First-principles data

r2SCAN+rVV10 gives adsorbed Ta cluster of size n = 6 on Ir(111) (lowest flat-lying form) (remark: the program warned about an electronic state) a minimum intra-cluster Ta-Ta bond length of 2.74 Å, a nearest-neighbour distance to surface Ir of 2.44 Å, a net Bader charge of the cluster of 4.48 e, a net spin magnetization of the cluster by Hirshfeld partitioning of 3.3 μB and a metal–support adhesion energy of the whole cluster, with the free cluster held in its adsorbed shape (positive if bound) of 28.88 eV.